Simulation summary

## AlGa2B3N6 in Cm, (010) surface, 8.6 Å film
SCAN results
remark: doubtful: it includes the strain energy of another functional's geometry
surface energy γ: 0.1 J/m2

## cubic Hg₃Te₂Br₂ in I2₁3, neutral Br-site vacancy, 28-atom supercell, referenced to the pure elements
DFT-LDA results
remark: doubtful: it includes the strain energy of another functional's geometry
E_f: 2.3 eV